Computed values

[MACE-MPA-0 (machine-learned potential)] Ga2AlP3 [I-4m2] (remark: without LO-TO splitting): highest zone-center phonon = 429 cm⁻¹